{"formula": "Mn3FePd3Ni", "sg": "Imm2", "case": "-1.5% uniaxial strain along [100]", "xc": "PET-OMat-S (machine-learned potential)", "remark": "not the ground state", "energy relative to the unstrained cell [meV/atom]": 0.975, "uniaxial stress, positive in tension [GPa]": -1.420}
{"formula": "tetragonal CO₂ (carbon dioxide)", "sg": "I4̄m2, No. 119", "xc": "HSEsol", "calculated band gap [eV]": 9.8}